trigonal MoS2Te2W in #156, under 2 GPa by DFT-r2SCAN -> calculated band gap 0.18 eV